Simulation summary

optB88-vdW on rev-vdW-DF2 geometries gives an ordered monolayer of the phosphonic acid C11H23O3P (R-PO(OH)2 → RPO3H* + H*, R = undec-10-enyl, H* on a surface anion) on clean monoclinic ZrO2(-111) (2.25 molecules per nm², 1 per cell) (remark: not checked against measurements; protons moved, so the layer isn't quite the equation's product) an energy change per molecule on reaction of the gas with the uncoated surface (negative if energy is released) of -4.51 eV.
r2SCAN+rVV10 predicts that 180° domain wall on (010) in ferroelectric orthorhombic Pca2_1 HfO2 with Y substituted for Hf at the wall (with the tetragonal pattern reversed and the polar layers in register, which is locally Pbca, at -2% biaxial strain across the polar axis, charge -1, defect at (0, 0, 0) of the non-polar parent's cell, one defect per 52 Å² of wall) (remark: not checked against measurements; uncorrected for its images' field, which can attract the wall) has a trapping energy of the defect at the domain wall, positive if attractive of 0.034 eV and an abs(E_domain 1 − E_domain 2) of the defect of 0.000 eV.
DD-RSH-CAM predicts that Cd substituting for Zn (Cd_Zn) in MgZnSe2 in P-4m2, No. 115 (an ordered alloy) has a shortest Cd–Se separation, defect charge +2 of 2.51 Å, a displacement of Cd from the lattice site in charge state +2 of 0.73 Å, a shortest Cd–Se separation, defect charge 0 of 2.61 Å and a displacement of Cd from the lattice site in charge state 0 of 0.01 Å.
LAK on r2SCAN geometries gives an In atom (bonded to 5 O at 2.03 to 2.32 Å) in amorphous In2O3 (defect-free, quenched sample 7) (remark: such values missed their lab check, which had only other elements; a learned potential made the glass) a ¹¹⁵In NQCC (C_Q) of -245 MHz.
r2SCAN molecular dynamics predicts that one impact of a neutral 75 eV Ar atom on fluorinated monoclinic HfO2(-111) surface with 18.3 F atoms per nm² (incident along the normal, on a line that passes 1.14 Å from F 1.0 Å above the top and 1.30 Å from Hf 0.5 Å below the top, slab at 0 K, depths below the host's highest atom, negative above it) (remark: one trajectory, not a mean) has an instantaneous penetration depth of the projectile at 22.3 fs of -0.31 Å, an instantaneous penetration depth of the projectile at 23.3 fs of -0.19 Å, an instantaneous penetration depth of the projectile at 102.3 fs of 1.43 Å, an instantaneous penetration depth of the projectile at 356.9 fs of 0.93 Å, an instantaneous penetration depth of the projectile at 578.7 fs of -1.52 Å and an instantaneous penetration depth of the projectile at 806.3 fs of -2.91 Å.
rev-vdW-DF2 predicts that the band of the bend of OH bonded to Si (mixed with the Si-O stretch of OH bonded to Si; motion of the slab's own bonds; the lower in wavenumber of 2 such; one mode per cell) at the reacting site before the step O-MoCl4* + H2O → O-MoCl3(OH)* + HCl (earlier: MoCl5 binds at O-H and loses Cl as HCl) on α-cristobalite SiO2(101) with 4.9 single silanols per nm² (1.6 nm² cell) (remark: not checked against measurements) has an absolute IR intensity A per cell (E-field perpendicular to the surface) of 0.4 km/mol.
PBEsol on HSE06 geometries predicts that S on Si's site next to Sn on Si's site in diamond cubic Si in Fd-3m (charge +1, spin 1/2, about C3v symmetry, nucleus: Si with 4 Si at 2.35 to 2.37 Å, 3.76 Å from the atom with the most spin, mean of 6 alike) (remark: probably depends on the cell's size; the isotropic part lacks core polarization) has an isotropic HFCC of ²⁹Si of -12.3 MHz and an axial component b of the ²⁹Si hyperfine tensor (A∥ = a + 2b) of -0.71 MHz.
HSE06 (relaxed in HSE06) + transition-state theory with r2SCAN prefactors gives H interstitial in amorphous In-Ga-Zn-O (In:Ga:Zn = 2:3:1) (174-atom sample no. 6) (remark: a learned potential made the glass; the activation energy is too high, to judge by measurements) a log10 of the defect diffusion coefficient in cm²/s for charge state +1 at 100 °C of -20.4, a log10 of the defect diffusion coefficient in cm²/s for charge state +1 at 200 °C of -16.4, a log10 of the defect diffusion coefficient in cm²/s for charge state +1 at 300 °C of -13.9 and a log10 of the defect diffusion coefficient in cm²/s for charge state +1 at 400 °C of -12.1.